Calculations on Cd2SnSiSb4 (space group I-42m, #121) with r2SCAN+SOC yield a formation energy of 0.0 eV/atom.
Calculations on Zr2WN3 (space group Immm, #71) with revTPSS (remark: doubtful: it includes the strain energy of another functional's geometry) yield a formation energy of -1.2 eV/atom.
With r2SCAN+rVV10, we obtain for La2PdTe (space group R-3m, #166) a formation energy of -1.3 eV/atom.
With r2SCAN meta-GGA, we obtain for Hg6Se4TeS (space group Cm, #8) a formation energy of -0.2 eV/atom.
Calculations on Sr3STe2 (space group P-3m1, #164) with optB88-vdW yield a formation energy of -2.1 eV/atom.
With r2SCAN+rVV10, we obtain for Hf6NbCr2In3 (space group Cmmm, #65) a formation energy of -0.1 eV/atom.
Calculations on Cu2YGaSe4 (space group I-42m) with HSE06 hybrid DFT yield a formation energy of -0.9 eV/atom.
With PBEsol+D3(BJ)-ATM, we obtain for ordered Ba0.75Ca0.25Te (space group Cmmm, #65) a formation energy of -1.7 eV/atom.